La3ScIn2 (space group P-3m1), (10-10) surface, 14.4 Å film; DFT (PBE); γ_surf 0.86 J m⁻²
chalcopyrite SnZnAs2 (space group I-42d, #122), (110) surface, 6.2 Å film; DFT (PBE); ionisation energy 4.87 eV
W6Ta (space group C2/m, #12), (001) surface, 14.0 Å film; r2SCAN meta-GGA; vacuum work function 4.09 eV
monoclinic ZrO2, neutral O monovacancy (3-fold site), 24-atom cell, Zr-rich; DFT (PBEsol) (remark: doubtful: it includes the strain energy of another functional's geometry); ΔEf 1.04 eV
delafossite CoPdO2 (space group R-3m, #166); LDA+U; D(E) averaged from about 0.4 eV below to about 0.4 eV above EF 0.167 states/eV per atom
PtRu3 (space group Pm-3m, #221), (111) surface, 6.6 Å film; DFT (PBEsol); vacuum work function 5.18 eV
AgScP2S6 (space group P-31c, #163), sheet, 2 layers; HSE06 hybrid DFT; ionisation energy 6.80 eV
MoV2WO10 (space group P-4, #81), sheet, 2 layers; SevenNet-l3i5+D3(BJ) (machine-learned potential); cleaving energy 0.77 J m⁻²